First-principles data

| formula | case | method | remark | molecular adsorption energy (negative if bound) [eV] |
|---|---|---|---|---|
| OCH3-terminated α-cristobalite SiO2(101) (4.9 OCH3/nm²) | aniline adsorbed, 1.63 nm² periodic slab model | ωB97M-V//r2SCAN+rVV10 | not checked against measurements | -0.65 |